DFT results

GaAlAsN in Pmc2₁, no. 26 by PBEsol -> bulk modulus 114 GPa